Simulation summary

| formula | system | method | remark | result |
|---|---|---|---|---|
| bare Ru(0001) | reaction [C6H6N]* + Ru(dmbd)(CO)3 → [C6H6N]Ru(dmbd)(CO)2* + CO (Ru(dmbd)(CO)3 = tricarbonyl(2,3-dimethylbutadiene)ruthenium) at a full inhibitor layer of aniline (bound by aniline → C6H6N* + ½ H2; 1.9 per nm²), 1.57 nm² cell, gas at 10 Pa | transition-state theory on rev-vdW-DF2//r2SCAN+rVV10 | not checked against measurements; from a constrained structure, not a true saddle; with estimated vibrations | log10 of the rate constant from the adsorbed state in s⁻¹ at 250 °C 6.3 |
| OH-terminated amorphous TiO₂ (4.1 OH nm⁻²) | reaction MoCl5 → MoCl4* + Cl* at a full inhibitor layer of trimethoxy(propyl)silane (bound by Si(nPr)(OMe)3 + H* → SiC5H13O2* + CH4O; 2.0 per nm²), 1.46 nm² periodic slab, gas held at 10 Pa | transition-state theory on optB88-vdW//r2SCAN+rVV10 | not checked against measurements; from a constrained structure, not a true saddle; one patch of a glass that a learned potential made; the true top may be higher; with estimated vibrations | log10 of the rate constant from the adsorbed state in s⁻¹ at 400 °C 11.4; log10(k_−1/s⁻¹) for the reverse step at 400 °C 8.2; log10 of the forward rate per site in s⁻¹ at 400 °C, ignoring the reverse reaction 4.1 |
| pristine W(110) | reaction [C5H4N]* + Hf(NEtMe)4 → NEtMe* + [C5H4N]Hf(NEtMe)3* (Hf(NEtMe)4 = tetrakis(ethylmethylamido)hafnium) at a full inhibitor layer of pyridine (bound by pyridine → C5H4N* + ½ H2; 4.7 per nm²), 1.48 nm² periodic slab, gas held at 10 Pa | transition-state theory on optB88-vdW//r2SCAN+rVV10 | not checked against measurements; a structure isn't fully relaxed; from a constrained structure, not a true saddle; with estimated vibrations | log10 of the rate constant from the adsorbed state in s⁻¹ at 250 °C -55.1 |
| OH-terminated amorphous SiO₂ (4.1 OH nm⁻²) | reaction [CH3O3S]* + Mo(CO)6 → [CH3O3S]Mo(CO)5* + CO at a full inhibitor layer of methanesulfonic acid (bound by MeSO3H + OH* → CH3SO3* + H2O; 3.4 per nm²), less one molecule per cell,, 1.45 nm² periodic slab, gas held at 10 Pa | transition-state theory on rev-vdW-DF2//r2SCAN+rVV10 | not checked against measurements; one patch of a glass that a learned potential made; the slab has a lower form; with estimated vibrations | log10 of the rate constant from the adsorbed state in s⁻¹ at 250 °C -2.6 |
| amorphous Si3N4 with 4.3 NH2 and 4.3 NH per nm² | reaction [C2H2N3]* + MoO2Cl2 → Cl* + [C2H2N3]MoO2Cl at a full inhibitor layer of 1,2,4-triazole (bound by triazole + NH2* → C2H2N3* + NH3; 3.4 per nm²), 1.16 nm² cell, gas at 10 Pa | transition-state theory on HSE06-D3(BJ)//r2SCAN+rVV10 | not checked against measurements; an unconfirmed saddle; its edge-sharing tetrahedra may be unusually reactive; one patch of a glass that a learned potential made; the slab has a lower form; with estimated vibrations | log10 of the rate constant from the adsorbed state in s⁻¹ at 400 °C -0.7 |
| pristine Mo(110) | reaction [C4H9S]* + Mo(cht)(CO)3 → [C4H9S]Mo(cht)(CO)2* + CO (Mo(cht)(CO)3 = tricarbonyl(cycloheptatriene)molybdenum) at a full inhibitor layer of butanethiol (bound by BuSH → C4H9S* + ½ H2; 5.9 per nm²), less one molecule per cell,, 1.54 nm² periodic slab, gas held at 10 Pa | transition-state theory on rev-vdW-DF2//r2SCAN+rVV10 | not checked against measurements; a structure isn't fully relaxed; from a constrained structure, not a true saddle; with estimated vibrations | log10 of the rate constant from the adsorbed state in s⁻¹ at 250 °C -36.4 |
| amorphous HfO2 with 6.7 OH per nm² | reaction Hf(NMe2)4 → HfC8H24N4(H)* (in which the surface's O-H bond parts, with what it took from the surface in brackets; Hf(NMe2)4 = tetrakis(dimethylamido)hafnium) at a full inhibitor layer of butylphosphonic acid (bound by BuPO3H2 + OH* → PC4H10O3* + H2O; 3.3 per nm²), less one molecule per cell,, 1.19 nm² cell, gas at 10 Pa | transition-state theory on ωB97M-V//r2SCAN+rVV10 | not checked against measurements; from a constrained structure, not a true saddle; one patch of a glass that a learned potential made; with estimated vibrations | log10 of the rate constant from the adsorbed state in s⁻¹ at 250 °C 9.6 |
| wz-CoO(0001) with 5.7 bridging OH nm⁻², as a model of the native oxide on cobalt | reaction O-H* + Ru(EtCp)2 → O-Ru(EtCp)* + EtCpH (Ru(EtCp)2 = bis(ethylcyclopentadienyl)ruthenium) at a full inhibitor layer of aniline (bound by aniline + OH* → C6H6N* + H2O; 3.6 per nm²), 1.40 nm² periodic slab, gas held at 10 Pa | transition-state theory on optB88-vdW//r2SCAN+rVV10 | not checked against measurements; a higher saddle may lie on the way; an unconfirmed saddle; other bonds change too; this method nearly closes the oxide's gap; with estimated vibrations | log10 of the rate constant from the adsorbed state in s⁻¹ at 250 °C -14.1 |
| AlN(0001) fully covered by NH₂ and NH₃ in a 3:1 ratio, one per top Al site | reaction N-H* + RuCpEt(CO)2 → N-Ru(C5H5)(CO)2* + C2H6 (RuCpEt(CO)2 = dicarbonyl(cyclopentadienyl)(ethyl)ruthenium), 1.00 nm² periodic slab, gas held at 10 Pa | transition-state theory on optB88-vdW//r2SCAN+rVV10 | r2SCAN+rVV10 missed its lab check on sticking probabilities; a lower path may exist; the polar slab has an unscreened field; with estimated vibrations | log10 of the rate constant from the adsorbed state in s⁻¹ at 250 °C -12.4 |
| OH-terminated amorphous Al₂O₃ (7.2 OH nm⁻²) | reaction [CHO2]* + MoO2Cl2 → Cl* + [CHO2]MoO2Cl* at a full inhibitor layer of HCOOH (bound by HCOOH + OH* → CHO2* + H2O; 4.5 per nm²), less one molecule per cell,, 1.11 nm² periodic slab, gas held at 10 Pa | transition-state theory on optB88-vdW//r2SCAN+rVV10 | not checked against measurements; one patch of a glass that a learned potential made; other bonds change too; the slab has a lower form; with estimated vibrations | log10 of the rate constant from the adsorbed state in s⁻¹ at 400 °C 5.8 |
| pristine Cu(111) | reaction imidazole → N2C3H3* + H* (by N-H scission), 0.88 nm² periodic slab, gas held at 10 Pa | transition-state theory on optB88-vdW//r2SCAN+rVV10 | r2SCAN+rVV10 missed its lab check on sticking probabilities; with estimated vibrations | log10 of the rate constant from the adsorbed state in s⁻¹ at 250 °C 0.5 |
| Si(100)-(2×1), with one Cl on each dimer atom | reaction Si2H6 → SiH2(SiH3)* + H* (opening one of the surface's Si-Si bonds), 1.18 nm² cell, gas at 10 Pa | transition-state theory on ωB97M-V//r2SCAN+rVV10 | r2SCAN+rVV10 missed its lab check on sticking probabilities; a higher saddle may lie on the way; a lower, reacted state exists; with estimated vibrations | log10 of the rate constant from the adsorbed state in s⁻¹ at 250 °C -11.0 |
| bare TiSi₂(001) in the C54 phase | reaction Ru(tmm)(CO)3 → Ru(tmm)(CO)2* + CO* (Ru(tmm)(CO)3 = tricarbonyl(trimethylenemethane)ruthenium) at a full inhibitor layer of butanethiol (bound by BuSH → C4H9S* + H*; 5.1 per nm²), less one molecule per cell,, 1.57 nm² periodic slab, gas held at 10 Pa | transition-state theory on optB88-vdW//r2SCAN+rVV10 | not checked against measurements; from a constrained structure, not a true saddle; the slab has a lower form; with estimated vibrations | log10 of the rate constant from the adsorbed state in s⁻¹ at 250 °C -2.0 |
| bare TiN(100) | reaction SiMe3Cl → C3H8ClSi* + H* (by C-H scission, with the H going to the surface's N; SiMe3Cl = chlorotrimethylsilane), 1.16 nm² cell, gas at 10 Pa | transition-state theory on rev-vdW-DF2//r2SCAN+rVV10 | this method missed its lab check on sticking probabilities; its electronic state is in doubt; with estimated vibrations | log10 of the rate constant from the adsorbed state in s⁻¹ at 250 °C 2.6 |
| hydroxylated (1̄11) surface of monoclinic ZrO₂, with 4.5 bridging OH groups per nm² | reaction O-H* + HfCp(OMe)3 → O-Hf(C5H5)(OMe)2* + MeOH (HfCp(OMe)3 = (cyclopentadienyl)trimethoxohafnium), 1.33 nm² periodic slab, gas held at 10 Pa | transition-state theory on rev-vdW-DF2//r2SCAN+rVV10 | this method missed its lab check on sticking probabilities; a lower path may exist; includes a rearrangement of the surface; with estimated vibrations | log10 of the rate constant from the adsorbed state in s⁻¹ at 250 °C 2.4 |
| OH-terminated amorphous Ta₂O₅ (4.7 OH nm⁻²) | reaction Ru(tmm)(CO)3 → Ru(tmm)(CO)2* + CO (Ru(tmm)(CO)3 = tricarbonyl(trimethylenemethane)ruthenium) at a full inhibitor layer of trimethoxy(propyl)silane (bound by Si(nPr)(OMe)3 + H* → SiC5H13O2* + CH4O; 1.6 per nm²), less one molecule per cell,, 1.27 nm² periodic slab, gas held at 10 Pa | transition-state theory on rev-vdW-DF2//r2SCAN+rVV10 | not checked against measurements; an unconfirmed saddle; one patch of a glass that a learned potential made; the slab has a lower form; with estimated vibrations | log10 of the rate constant from the adsorbed state in s⁻¹ at 250 °C -2.4 |